* Al4Pd (#68): GGA-PBEsol (remark: without LO-TO splitting) highest-frequency Γ mode without LO–TO splitting 354 cm-1
* TiLa2CaO6 (#14), +1.5% uniaxial strain along [010]: GGA-PBE calculated band gap 3.29 eV
* MoCrSb4 (P2): PET-OMat-S (machine-learned potential) ΔE_f 0.16 eV per atom
* Ni2GeSi (Pmc21), -0.5% biaxial strain in the (010) plane: PET-MAD-S 1.6 (machine-learned potential) energy difference ΔE with respect to the unstrained lattice 0.453 meV/atom, mean in-plane stress σ_∥ (positive = tensile) -1.150 GPa
* FeB-type TiSi, +3% biaxial strain in the (001) plane: r²SCAN calculated band gap 0.00 eV; vs experiment: unstrained TiSi (Pnma): band gap 0 eV (metallic, no gap)
* Al2InPAs2 (#44): GFN1-xTB (tight binding) cell volume per atom 22.8 Å3/atom
* CuCaP (#194): DFT-LDA ΔE_f -0.95 eV per atom
* Mo2SSe3 (P-6m2): GFN1-xTB (tight binding) (remark: doubtful: it relaxed to a cell whose proportions differ from the given one's by over 8%) effective mass of electrons 1.36 m0